ordered Hf0.75Zr0.25SeH2 in R3m, No. 160 by GW (G0W0 from PBEsol) => theoretical band-gap energy 1.19 eV
Ag3AuCa2S8Si2 in P2, No. 3 by r²SCAN0 => theoretical band-gap energy 2.99 eV
Ag4CaLaMg2 in R-3m, No. 166, neutral silver vacancy defect (14-fold site), 32-atom supercell, referenced to the pure elements by DFT-PBEsol => formation enthalpy 0.61 eV
Ca6O8Ru in I4/mmm, No. 139, neutral hydrogen in an interstitial position, 30-atom host supercell by DFT-HSE06 (remark: doubtful: the average over energy may be far from the value at the Fermi level itself, and can even change the other way) => average DOS within approximately ±0.4 eV of the Fermi level 0.006 states/eV per atom
N4Sc3Zr in Cmmm, No. 65, neutral zirconium vacancy defect, 32-atom supercell, referenced to the pure elements by r²SCAN+D3(BJ) => formation enthalpy 5.74 eV
AuCu3 in Pmmm, No. 47, substitutional palladium impurity at the gold site, site fraction 1/8 by r²SCAN+SOC => average DOS within approximately ±0.4 eV of the Fermi level 0.282 states/eV per atom
Ca4In3Mg in R-3m, No. 166 by DFT-PBEsol => c33 88.46 GPa, c44 19.19 GPa, frequency of the highest optical mode at Γ in the computed cell 205.4 1/cm, Poisson's ratio νH in the Hill approximation 0.241, polycrystalline longitudinal sound velocity 4.069 km/s, polycrystalline transverse sound velocity 2.378 km/s
Mo8TaTi3 in Immm, No. 71, (001) facet, thickness t = 9.5 Å by DFT-HSE06 (remark: doubtful: it includes the strain energy of another functional's geometry) => E_surf 3.93 J/m2
Bi2RhY in P4/nmm, No. 129, neutral rhodium vacancy defect, 32-atom host supercell by BEEF-vdW => average DOS within approximately ±0.4 eV of the Fermi level 0.641 states/eV per atom
arsenic in C2/m, No. 12 by PBEsol+D3(BJ) => average DOS within approximately ±0.4 eV of the Fermi level 0.421 states/eV per atom
2H-chromium disulfide, neutral sulfur vacancy defect, 24-atom host supercell by rVV10 (remark: doubtful: the moment doesn't fit the electron count, so bands are partly filled on this k-mesh) => theoretical occupied-unoccupied gap 0.000 eV
ScZn5Zr2 in I4/mmm, No. 139, (100) facet, thickness t = 6.6 Å by DFT (LDA) => workfunction 3.68 eV
Ca2IrZn6 in P-3m1, (0001) surface, 11.9 Å film by optPBE-vdW => workfunction 4.18 eV
YPd5Al2 in Fmmm, Ni substituting for Al, 1 in 8 by r²SCAN+rVV10 => average DOS within approximately ±0.4 eV of the Fermi level 0.385 states/eV per atom
Al5CuPtSr in Imm2, No. 44, (010) facet, thickness t = 7.3 Å by DFT-HSE06 => theoretical band-gap energy 0.00 eV
bridgmanite (magnesium metasilicate), substitutional iron impurity at the magnesium site, site fraction 1/8 by r²SCAN+rVV10 => ΔE_sub 3.98 eV
As2AuTi6 in P31m, No. 157, neutral titanium vacancy defect (11-fold site), 27-atom host supercell by DFT-r2SCAN => mean outward NN displacement Δr around the defect -0.218 Å, largest host-atom relaxation distance 2.527 Å
Ca2IrGaO6 in C2/m by DFT-r2SCAN => crystal density 6.401 g/cm³, ⟨dNN⟩ 2.036 Å, lattice parameter a 9.396 Å, lattice parameter b 5.422 Å, c lattice constant 5.485 Å, conventional-cell β 125.6 deg
Zr5Co2Ga in I4/mcm, Zn substituting for Ga, 1 in 4 by DFT-PBEsol => average DOS within approximately ±0.4 eV of the Fermi level 1.192 states/eV per atom
Ba8Pt3Pd2 in C2/m, (110) surface, 7.6 Å film by BEEF-vdW (remark: doubtful: it includes the strain energy of another functional's geometry) => E_surf 0.42 J/m2
Co2RuTa in I4/mmm, No. 139, neutral ruthenium vacancy defect, 32-atom supercell, referenced to the pure elements by vdW-DF-cx (remark: doubtful: it includes the strain energy of another functional's geometry) => formation enthalpy 2.30 eV
La2SnZn5 in P21/m, No. 11, substitutional yttrium impurity at the lanthanum site (15-fold site), site fraction 1/8 by DFT-PBEsol => average DOS within approximately ±0.4 eV of the Fermi level 0.468 states/eV per atom
AgScTe2 in P-3m1, No. 164, (10-10) facet, thickness t = 10.8 Å by SOGGA => IP 5.01 eV
bismuth dioxide in C2/c, No. 15, (001) facet, thickness t = 14.6 Å by vdW-DF2 => workfunction 6.85 eV